Computed values

| Formula | Space group | System | Functional | Electron work function [eV] |
|---|---|---|---|---|
| Sr-Ga compound Sr<sub>5</sub>Ga<sub>2</sub> | C2/c | (001) facet, 12.1-Å-thick slab | SCAN+rVV10 | 2.86 |